Q: What does WC give for Nb3WRh4Ni8 in I4/mmm?
A: The average DOS within approximately ±0.4 eV of the Fermi level is 0.835 states/eV per atom.

Q: What does r2SCAN give for Nb substituting for Ta in a sheet of Hf2TaSSe5 (1 in 5) (remark: doubtful: the cells may differ in a second way, such as a distortion that only some of them made, so their differences needn't come from the stated change)?
A: The energy of substitution is -0.26 eV.

Task: estimate the MACE-MPA-0 (machine-learned potential) result for the point defect Fe_{Be} in zinc-blende beryllium selenide (sublattice concentration 1/27).
Answer: energy of substitution 2.09 eV

Q: What does HSE06 give for tetragonal sodium indium bromide Na4InBr5 in #87?
A: The computed minimum direct band gap is 3.382 eV and the directional harmonic mean hole mass ⟨1/mh*⟩⁻¹ is 0.525 mₑ.

Task: estimate the HSE06 result for a neutral Sb vacancy in Ga5As3Sb2 in Cm (30-atom cell) (remark: doubtful: the moment doesn't fit the electron count, so bands are partly filled on this k-mesh).
Answer: computed largest gap near EF 0.258 eV, computed energy gap between occupied and unoccupied states 0.000 eV, net spin magnetization integrated over the cell 0.750 μ_B and max. atomic spin moment ms 0.150 μ_B
As measured, GaAs0.6Sb0.4 (alloy, F-43m) has a band gap of 0.95 eV (298 K, E0 transition; flash-evaporated films and bulk samples, optical measurement).

Task: estimate the LDA result for a neutral F vacancy in NaHF2 in Pnnm (32-atom cell, from the pure elements) (remark: doubtful: it includes the strain energy of another functional's geometry).
Answer: formation energy E_f 6.70 eV

Q: What does r²SCAN+D3(BJ) give for a neutral Zr vacancy in Zr2TaNbTe8 in P-3m1 (36-atom cell)?
A: The average DOS within approximately ±0.4 eV of the Fermi level is 0.523 states/eV per atom.

Q: What does PBEsol+DMFT give for hexagonal Co (cobalt metal) in #191?
A: The maximum dynamically screened moment of a d shell in the paramagnetic state is 0.813 μ_B, the maximum instantaneous local moment of a d shell is 1.619 μ_B and the quasiparticle mass enhancement is 2.326.

Q: What does mTASK give for a freestanding sheet of trigonal Al2Si2P3Br3 in #157 (2-layer) (remark: doubtful)?
A: The E_vac − E_VBM is 6.52 eV.

Task: estimate the HSE06 result for the point defect Sr_{Rb} (site 1 of 2) in rhombohedral rubidium indium bismuth bromide Rb2InBiBr6 in #146 (sublattice concentration 1/6) (remark: doubtful: the cells may be in different spin or electronic states, so their differences needn't come from the stated change).
Answer: computed largest gap near EF 1.539 eV and computed energy gap between occupied and unoccupied states 0.405 eV

Task: estimate the r²SCAN+SOC result for MgGa3 in Pm-3m.
Answer: average DOS within approximately ±0.2 eV of the Fermi level 0.326 states/eV per atom and mean Fermi velocity ⟨vF⟩ 13.28 10⁵ m/s

Task: estimate the PBEsol result for the (010) surface plane of monoclinic yttrium scandium oxide YScO4 in #8 (3.5 Å thick).
Answer: E_surf 1.16 J m-2

Q: What does PBEsol give for Nb5AlSn2 in I4/mcm?
A: The volume is 18.1 Å^3/atom.

Task: estimate the r2SCAN result for the (100) surface of CaHf2Ir2 in I4/mmm (8.8 Å film).
Answer: E_surf 1.66 J m-2

Q: What does vdW-DF3-opt1 give for the (101) surface plane of tetragonal Ti-Ru-Pt compound Ti3Ru2Pt in #123 (8.8 Å thick) (remark: doubtful: it includes the strain energy of another functional's geometry)?
A: The E_surf is 2.63 J m-2.

Q: What does PBEsol give for the point defect Pt_{Ni} in tetragonal Rb2NiBr4Cl2 in #139 (sublattice concentration 1/4)?
A: The average DOS within approximately ±0.4 eV of the Fermi level is 0.256 states/eV per atom.

Q: What does HSE06+D3(BJ) give for a neutral In-on-Se antisite (site 7 of 8) in In7GaSe8 in P3m1 (48-atom cell, from the pure elements) (remark: doubtful: it includes the strain energy of another functional's geometry)?
A: The formation energy E_f is 3.55 eV.

Task: estimate the r2SCAN result for the neutral point defect Vac_{S} in a sheet of AlSCl (36 atoms per supercell) (remark: doubtful).
Answer: E_vac − E_CBM 5.07 eV

Q: What does HSE06 give for CdHg4Se2S3 in C2?
A: The computed band gap Eg is 0.46 eV.

Q: What does PBEsol give for the point defect Mg_{Si} in orthorhombic cobalt nickel silicide CoNiSi in #62 (sublattice concentration 1/8)?
A: The cell length a is 4.897 Å, the b-axis length is 3.680 Å, the c is 7.056 Å, the mean distance between the dopant and its 10 nearest neighbours is 2.484 Å and the relative change in volume per atom is 1.461 %.

Task: estimate the r2SCAN result for the (010) surface plane of orthorhombic Ca-Cd-Bi compound Ca2CdBi2 in #36 (17.5 Å thick).
Answer: E_surf 0.57 J m-2

Task: estimate the SG4 result for cubic Ba-Ru-Ga compound Ba3Ru4Ga4 in #217.
Answer: compression modulus 76 GPa

Q: What does vdW-DF3-opt2 give for the point defect Au_{Pd} (11-fold site) in trigonal palladium germanide Pd2Ge in #157 (sublattice concentration 1/18)?
A: The average DOS within approximately ±0.4 eV of the Fermi level is 0.207 states/eV per atom.

Q: What does HSE06 give for the (10-10) surface plane of layered LiMoO2 in #166 (8.0 Å thick) (remark: doubtful: the run may have ended in a false, metastable or unconverged electronic or spin state)?
A: The computed band gap Eg is 0.00 eV.

Q: What does r²SCAN-L give for monoclinic MnB2 (manganese diboride) in #12?
A: The computed band gap Eg is 0.00 eV.
Measurements on MnB2 (P6/mmm) find a band gap of 0 eV (a metal, no gap).

Task: estimate the vdW-DF-cx result for monoclinic ordered Sc2Se1.5Te0.75S0.75 in #10 (remark: doubtful: it includes the strain energy of another functional's geometry).
Answer: formation energy referenced to the R-3m phases of Sc4Se3Te3 and Sc4Se3S3 21.79 meV per atom

Task: estimate the r²SCAN+D3(BJ) result for Ca2Mn3ReO16 in Cm (remark: doubtful).
Answer: directional harmonic mean hole mass ⟨1/mh*⟩⁻¹ 4.426 mₑ

Q: What does HSE06 give for the (11-20) surface plane of trigonal yttrium copper selenide YCuSe2 in #156 (4.0 Å thick)?
A: The E_surf is 0.46 J m-2.

Q: What does PET-MAD-S 1.6 (machine-learned potential) give for the point defect Te_{I} in orthorhombic AgHgSI in #19 (sublattice concentration 1/8)?
A: The energy of substitution is 1.26 eV.

Q: What does HSE06 give for the point defect Si_{Zn} (6-fold site) in ordered inverse spinel dizinc titanate (sublattice concentration 1/8)?
A: The computed largest gap near EF is 2.034 eV, the computed energy gap between occupied and unoccupied states is 1.299 eV, the net spin magnetization integrated over the cell is 2 μ_B and the max. atomic spin moment ms is 0.864 μ_B.
Experimentally, undoped Zn2TiO4 (cubic inverse spinel, Fd-3m) has an optical gap of 3.44 eV (direct Tauc plot, phase assigned within multiphase powder, diffuse reflectance Tauc plot).

Task: estimate the r²SCAN+D3(BJ) result for monoclinic Zn2SnPbAs2Sb2 in #5 (remark: doubtful: it includes the strain energy of another functional's geometry).
Answer: E_f -0.08 eV/atom

Task: estimate the PBEsol result for the (11-20) surface plane of trigonal TlMnSbI6 in #149 (3.8 Å thick).
Answer: computed band gap Eg 1.49 eV